Calculated properties

r2SCAN meta-GGA predicts that ordered Ga0.25Al0.75P0.5Sb0.5 (P-4m2) (-1% uniaxial strain parallel to [001]) (remark: doubtful) has an ε_∞ (isotropic average) of 9.715 and a direction-averaged n(0) of 3.117.